DFT results

[hybrid DFT (HSE06)] Cu7InAl6O14 (No. 148): computed electronic band gap = 3.21 eV
[hybrid DFT (HSE06)] NbRuW17S35 (No. 156): computed electronic band gap = 0.44 eV
[hybrid DFT (HSE06)] NbVO5 (No. 11): computed electronic band gap = 3.28 eV
[DFT (r2SCAN)] TmPt4In (No. 216): V/N = 18.0 A^3/atom
[r2SCANh] Y6Al11GeN18 (No. 1): magnetization M = 0.00 μB/atom
[DFT (r2SCAN)] Sr3TiO5 (No. 130): B0 = 46 GPa
[hybrid DFT (HSE06)] Ga17O21N3 (No. 8): computed electronic band gap = 3.36 eV
[DFT (r2SCAN)] stannite Cu2HgSnSe4, (110) facet: surface energy γ = 0.39 J m⁻²
[DFT (r2SCAN)] Li9MoN5 (No. 82): clamped-ion permittivity ε∞ computed with the r2SCAN functional = 4.81
[DFT (r2SCAN)] HfTa2C2 (Fddd), dilute Cu solute: solution energy of Cu = 2.38 eV, Cu solution enthalpy at saturation = 2.39 eV, V(cell with one Cu solute) − V(pristine cell) = -3.5 Å3, heat of solution at saturation minus that from the element = 0.00 eV
[r2SCANh] Rb31BaAcTi7O32 (No. 1): formation energy from the elements = -2.19 eV atom⁻¹
[DFT (r2SCAN)] MnPt4Ga2 (Ibam): magnetization M = 0.00 μB/atom
[DFT (r2SCAN)] Mn4Pd2Ge3 (No. 38): V/N = 15.5 A^3/atom
[DFT (r2SCAN)] Mg6MoTe35O78 (No. 1): formation energy from the elements = -1.29 eV atom⁻¹
[DFT (r2SCAN)] orthorhombic GeS (Pnma): B0 = 32 GPa [experiment: bulk modulus 40.7 GPa (alpha-SnS type)]
[DFT (r2SCAN)] Ta3Ir2PtAl2Sb (No. 119), neutral Pt-site vacancy, platinum-rich environment: defect formation enthalpy ΔHf = 5.90 eV
[r2SCAN+rVV10] In19P15Te6 (P31m): mass density = 5.10 g/cm3, atomization energy per atom = 3.29 eV atom⁻¹, density of states at the Fermi energy = 0.083 per eV per atom
[DFT (r2SCAN)] BaThAs2 (No. 166): mass density = 6.73 g/cm3, energy relative to the most stable decomposition products = -101 meV per atom, atomization energy per atom = 5.02 eV atom⁻¹
[DFT (r2SCAN)] NbGaGe (No. 43): magnetization M = 0.00 μB/atom
[DFT (r2SCAN)] Fe15Al32 (No. 123): modulus of rigidity = 106 GPa, Young's modulus (Y) = 241 GPa
[r2SCANh] NaAcMg4Zn12N12 (No. 146): formation energy from the elements = -0.31 eV atom⁻¹
[an optimally tuned hybrid (PBE-based)] LaCuOSe (P4/nmm): optimally tuned αSR = 28.5 %, position variance ⟨r²⟩ − ⟨r⟩² of the tuning Wannier function = 2.72 Å²
[r2SCAN+rVV10] Cs12LiAg5BiTa5Te20Se4 (No. 22): formation energy from the elements = -0.82 eV atom⁻¹
[DFT (r2SCAN)] Cu4As7TeO24 (No. 5): formation energy from the elements = -1.12 eV atom⁻¹
[DFT (r2SCAN)] ordered Ag2Hg0.5Cd0.5GeS4 (No. 81): magnetization M = 0.00 μB/atom
[DFT (r2SCAN)] HfBe4C3 (No. 166): formation energy from the elements = -0.44 eV atom⁻¹
[hybrid DFT (HSE06)] ordered Ba0.5Sr0.5SnSe2 (No. 3): computed electronic band gap = 2.00 eV
[SCAN] NaCuZnTe2 (No. 156): magnetization M = 0.00 μB/atom
[a search for surface states (r2SCAN)] BaMg3Al2Ge2O10Cl2 (No. 5): computed energy by which filled surface states extend into the bandgap = 0.01 eV
[DFT (r2SCAN)] LiSrNi (No. 189): mass density = 3.75 g/cm3, atomization energy per atom = 2.49 eV atom⁻¹, density of states at the Fermi energy = 0.615 per eV per atom
[DFT (r2SCAN)] GdHfTaO6 (No. 33) (remark: the magnetic order is undecided): magnetization M = 0.00 μB/atom
[DFT (r2SCAN)] Mo3NiPt2 (Pmmn): mass density = 14.12 g/cm3, energy relative to the most stable decomposition products = 18 meV per atom, atomization energy per atom = 5.69 eV atom⁻¹, density of states at the Fermi energy = 0.74 per eV per atom